Simulation summary

r2SCAN run on Mg2Rb2PSb (space group P4mm, tetragonal) finished: hole mass (harmonic mean over directions) = 0.584 m_e